Q: What does RPBE give for the (010) surface of Ga2Al2P3As (Cm) (3.9 Å film)?
A: The ionization potential (IP) is 5.7 eV.

As measured, Ba1 S1 (cubic, Fm-3m) has an ionisation energy of 4.9 eV (298 K, photoelectric threshold).
Task: estimate the DFT-PBE result for Ba1 S1(11-20) surface (P63/mmc, No. 194) (10.9 Å thick film).
Answer: ionization potential (IP) 3.9 eV